At the r²SCAN level, CuMoO4-III (space group P-1) shows a Bader partial charge averaged over Cu sites of 1.31 e, a Bader partial charge averaged over Mo sites of 2.81 e and a Bader partial charge averaged over O sites of -1.03 e.

According to r²SCAN, LaAg3 (space group P63/mmc) has a Bader partial charge averaged over La sites of 1.58 e and a Bader partial charge averaged over Ag sites of -0.53 e.

At the r²SCAN level, SrAg6Ga2 (space group No. 123) shows a Bader partial charge averaged over Sr sites of 1.40 e, a Bader partial charge averaged over Ag sites of -0.18 e and a Bader partial charge averaged over Ga sites of -0.15 e.

At the r²SCAN level, ordered K0.5Li0.5NH2SO3 (space group No. 4) shows a Bader partial charge averaged over K sites of 0.90 e, a Bader partial charge averaged over Li sites of 0.91 e, a Bader partial charge averaged over N sites of -1.39 e, a Bader partial charge averaged over H sites of 0.46 e, a Bader partial charge averaged over S sites of 3.91 e and a Bader partial charge averaged over O sites of -1.45 e.

According to r²SCAN, Sc5HfC4 (space group No. 12) has a Bader partial charge averaged over Sc sites of 1.47 e, a Bader partial charge averaged over Hf sites of 2.04 e and a Bader partial charge averaged over C sites of -2.23 e.

At the r²SCAN level, LaYGa4 (space group No. 119) shows a Bader partial charge averaged over La sites of 1.43 e, a Bader partial charge averaged over Y sites of 1.66 e and a Bader partial charge averaged over Ga sites of -0.77 e.

At the r²SCAN level, Nb4C2SbP (space group No. 187) shows a Bader partial charge averaged over Nb sites of 1.45 e, a Bader partial charge averaged over C sites of -1.87 e, a Bader partial charge averaged over Sb sites of -0.79 e and a Bader partial charge averaged over P sites of -1.28 e.

At the r²SCAN level, ordered BaAu3Ga0.5Al0.5 (space group No. 12) shows a Bader partial charge averaged over Ba sites of 1.42 e, a Bader partial charge averaged over Au sites of -0.90 e, a Bader partial charge averaged over Ga sites of 0.58 e and a Bader partial charge averaged over Al sites of 1.97 e.

According to r²SCAN, LuAgO2 (space group No. 194) has a Bader partial charge averaged over Ag sites of 0.49 e, a Bader partial charge averaged over Lu sites of 2.19 e and a Bader partial charge averaged over O sites of -1.34 e.

According to r²SCAN, TlNiPuS3 (space group No. 63) has a Bader partial charge averaged over Tl sites of 0.67 e, a Bader partial charge averaged over Ni sites of 0.53 e, a Bader partial charge averaged over Pu sites of 1.85 e and a Bader partial charge averaged over S sites of -1.02 e.

At the r²SCAN level, Sr2Rh4InSn3 (space group No. 115) shows a Bader partial charge averaged over Sr sites of 1.42 e, a Bader partial charge averaged over Rh sites of -0.96 e, a Bader partial charge averaged over In sites of 0.35 e and a Bader partial charge averaged over Sn sites of 0.21 e.

At the r²SCAN level, HfNbMoAl (space group No. 216) shows a Bader partial charge averaged over Hf sites of 1.15 e, a Bader partial charge averaged over Nb sites of 0.32 e, a Bader partial charge averaged over Mo sites of -1.14 e and a Bader partial charge averaged over Al sites of -0.33 e.

According to r²SCAN, Fe3Co2Pt3 (space group Immm) has a Bader partial charge averaged over Fe sites of 0.70 e, a Bader partial charge averaged over Co sites of 0.21 e and a Bader partial charge averaged over Pt sites of -0.84 e.

According to r²SCAN+rVV10, C2H3KS3 (space group No. 14) has a Bader partial charge averaged over K sites of 0.83 e, a Bader partial charge averaged over C sites of -0.44 e, a Bader partial charge averaged over H sites of 0.08 e and a Bader partial charge averaged over S sites of -0.06 e.

At the r²SCAN level, Zr6Sn2O (space group No. 128) shows a Bader partial charge averaged over Zr sites of 0.79 e, a Bader partial charge averaged over Sn sites of -1.62 e and a Bader partial charge averaged over O sites of -1.52 e.

According to r²SCAN, wilkmanite (Ni3Se4) (space group C2/m) has a Bader partial charge averaged over Ni sites of 0.54 e and a Bader partial charge averaged over Se sites of -0.41 e.

At the r²SCAN+rVV10 level, Cs3Np3SnSe8 (space group R-3m) shows a Bader partial charge averaged over Cs sites of 0.79 e, a Bader partial charge averaged over Np sites of 1.84 e, a Bader partial charge averaged over Sn sites of 1.14 e and a Bader partial charge averaged over Se sites of -1.13 e.

According to r²SCAN, ZnPaF6 (space group No. 225) has a Bader partial charge averaged over Zn sites of 1.57 e, a Bader partial charge averaged over Pa sites of 2.94 e and a Bader partial charge averaged over F sites of -0.75 e.

According to r²SCAN, SrCaPdPt (space group No. 38) has a Bader partial charge averaged over Sr sites of 1.31 e, a Bader partial charge averaged over Ca sites of 1.37 e, a Bader partial charge averaged over Pd sites of -1.17 e and a Bader partial charge averaged over Pt sites of -1.51 e.

According to r²SCAN+rVV10, BaLuCuTe2Se (space group No. 63) has a Bader partial charge averaged over Ba sites of 1.41 e, a Bader partial charge averaged over Lu sites of 1.84 e, a Bader partial charge averaged over Cu sites of 0.25 e, a Bader partial charge averaged over Te sites of -1.15 e and a Bader partial charge averaged over Se sites of -1.20 e.

At the r²SCAN+U level, Ce2NBr3 (space group I41/a) shows a Bader partial charge averaged over Ce sites of 1.93 e, a Bader partial charge averaged over N sites of -1.66 e and a Bader partial charge averaged over Br sites of -0.73 e.

According to r²SCAN+U, La3PuO6 (space group No. 148) has a Bader partial charge averaged over La sites of 2.10 e, a Bader partial charge averaged over Pu sites of 2.06 e and a Bader partial charge averaged over O sites of -1.39 e.

According to r²SCAN, Sc3Ni2Ga7 (space group No. 65) has a Bader partial charge averaged over Sc sites of 1.54 e, a Bader partial charge averaged over Ni sites of -0.88 e and a Bader partial charge averaged over Ga sites of -0.41 e.

At the r²SCAN+rVV10 level, Y5BiSe4 (space group No. 12) shows a Bader partial charge averaged over Y sites of 1.68 e, a Bader partial charge averaged over Bi sites of -1.74 e and a Bader partial charge averaged over Se sites of -1.67 e.

At the r²SCAN level, HfGaSn (space group Cmcm) shows a Bader partial charge averaged over Hf sites of 1.32 e, a Bader partial charge averaged over Ga sites of -0.87 e and a Bader partial charge averaged over Sn sites of -0.45 e.

At the r²SCAN level, Sc6BiAs3P2 (space group No. 12) shows a Bader partial charge averaged over Sc sites of 1.66 e, a Bader partial charge averaged over Bi sites of -1.35 e, a Bader partial charge averaged over As sites of -1.69 e and a Bader partial charge averaged over P sites of -1.79 e.

At the r²SCAN level, Ca5MgZn2 (space group No. 140) shows a Bader partial charge averaged over Ca sites of 1.21 e, a Bader partial charge averaged over Mg sites of -2.42 e and a Bader partial charge averaged over Zn sites of -1.83 e.

According to r²SCAN+U, Rb2Sr2NpO6 (space group C2/m) has a Bader partial charge averaged over Rb sites of 0.84 e, a Bader partial charge averaged over Sr sites of 1.58 e, a Bader partial charge averaged over Np sites of 2.74 e and a Bader partial charge averaged over O sites of -1.27 e.

At the r²SCAN+rVV10 level, Sr5Mo2P7 (space group P-1) shows a Bader partial charge averaged over Sr sites of 1.46 e, a Bader partial charge averaged over Mo sites of 0.91 e and a Bader partial charge averaged over P sites of -1.30 e.

At the r²SCAN level, BaSrSi4 (space group C2221) shows a Bader partial charge averaged over Ba sites of 1.23 e, a Bader partial charge averaged over Sr sites of 1.39 e and a Bader partial charge averaged over Si sites of -0.65 e.

At the r²SCAN level, CaCd2 (space group No. 74) shows a Bader partial charge averaged over Ca sites of 1.38 e and a Bader partial charge averaged over Cd sites of -0.69 e.

At the r²SCAN level, Co5Pd (space group C2/m) shows a Bader partial charge averaged over Co sites of 0.09 e and a Bader partial charge averaged over Pd sites of -0.47 e.